| compound | system | theory | remark | C-H bond length (charge state 0) [Å] | harmonic C-H stretch wavenumber (charge state 0) [cm-1] | anharmonic C-H stretch wavenumber (charge state 0) [cm-1] | harmonic C-D stretch wavenumber (charge state 0) [cm-1] | anharmonic C-D stretch wavenumber (charge state 0) [cm-1] |
|---|---|---|---|---|---|---|---|---|
| P on Si's site with added H near the interface of nitrided SiO2 on the polar faces of 4H-SiC | 3.3 Å into the 4H-SiC from interface 1, the Si face, (0001), of 4H-SiC against nitrided SiO2 | r²SCAN | one site in one model; the passivant doesn't stay bonded at the defect; this method missed its lab check | 1.153 | 2064 | 1672 | 1516 | 1284 |